Within DFT (PBE), a Fe2CoNi(110) slab [Pmmm] (d_slab = 4.1 Å) is found to have a vacuum work function of 4.76 eV.